First-principles data

formula  symmetry  case  functional  remark  result
titanium indium aluminum phosphide (TiIn23Al8P32)  P-42m, #111  -  r²SCANh  -  theoretical band gap E_g 1.5 eV
hafnium zirconium nitride (Hf6Zr3N)  P63/mcm, #193  -  r²SCAN  -  V/N 21 Å3/atom
silver tin molybdenum selenide (Ag32Sn7MoSe32)  Cm, #8  -  r²SCAN+rVV10  the magnetic order is undecided  largest site-resolved magnetic moment 1.24 μ_B; saturation magnetisation μ_0M_s 0.01 T; lowest energy among non-FM spin configurations, referenced to FM 0.0 meV per magnetic atom
NaCa2GeO4F  P1, #1  -  HSE  -  theoretical minimum vertical gap between the valence and conduction bands 5.35 eV; mass per unit volume 3.39 g/cm3; decomposition energy ΔE_d (compound minus competing phases) 20 meV/atom
Sc2AuZn16  R3m  (01-12) surface  r²SCAN  -  surface energy 1.2 J/m^2
strontium tin oxide (SrSnO3)  P63/mmc, #194  -  r²SCAN  -  magnetization M 0.0 μB/atom
Zn8SbP7Se8S16  Cm, #8  -  r²SCAN+D4  -  magnetization M 0.0 μB/atom
hafnium nitride (Hf7N8)  Fm-3m, #225  -  r²SCAN  -  V/N 12 Å3/atom
DyBiSe3  R3m  -  HSE06+D3  -  V/N 27 Å3/atom
silver zinc gallium telluride (AgZnGaTe3)  Cm, #8  -  r²SCAN  -  E_form of the lowest-energy stoichiometric antisite pair 0.17 eV
LiSiBO4  I-4, #82  -  r²SCAN  -  electronic part of the relative permittivity at the r²SCAN level 2.62
terbium nickel germanide (TbNiGe3)  Cmmm, #65  -  r²SCAN  4f moments left out  magnetization M 0.0 μB/atom
lanthanum zinc oxide (La2Zn2O5)  Pnma, #62  (001) surface plane  r²SCAN  -  surface energy 1.0 J/m^2
Pr4EuN5  R-3m  -  r²SCAN+rVV10  -  formation energy from the elements -1.5 eV atom⁻¹
zinc telluride (ZnTe)  F-43m, #216  -  HSE  -  valence-band N_v*K* at the HSE06 level 2.0; m_h* in the lightest direction (HSE06) 0.47 m0; maximum effective mass of holes over all directions with the HSE06 hybrid functional 0.47 m0; smallest HSE06 direct gap between the top two valence bands near the band edge 0.00 eV; assured valence-band Fermi surface complexity factor N_v*K* from HSE06 2.0; assured valence-band density of states effective mass at the HSE06 level 0.73 m0
Th-Re-Al compound Th2ReAl3  P63/mmc, #194  -  r²SCAN+rVV10  -  magnetization M 0.0 μB/atom